When a substitutional Na impurity at the Mg site (site 1 of 3) in wadsleyite (dimagnesium silicate) (Imma) (substitution level 1/8) is calculated with LDA, the net spin magnetic moment per cell is 1 μ_B and the maximum local spin moment is 0.196 μ_B.

When Mo3Co (Pm-3n) is calculated with r²SCAN, the C44 is 86.79 GPa, the maximum local spin moment is 1.663 μ_B, the Voigt-Reuss-Hill Poisson ratio ν_VRH is 0.308, the longitudinal acoustic velocity (polycrystalline average) is 6.374 km/s, the transverse elastic wave velocity in the polycrystal is 3.360 km/s and the Debye temperature (elastic) is 458.6 K.